Computed values

## Al₂CuTa₃ (space group Pm)
LDA results
density of states within about 0.2 eV of the Fermi energy: 0.572 states/eV per atom